First-principles data

When the (211) facet of cubic LiPd3H4 in Pm-3m is calculated with r²SCAN, the surface formation energy is 0.8 J m-2.

When the (0001) facet of rhombohedral In7GaSe8 in R3m is calculated with r²SCAN, the surface formation energy is 0.0 J m-2.

We ran r²SCAN on the (001) facet of monoclinic Y3HfInAlSi4 in Pm and found that its surface formation energy is 1.0 J m-2.

When the (321) facet of tetragonal BaLa2Se4 in I-42d is calculated with r²SCAN, the surface formation energy is 0.6 J m-2.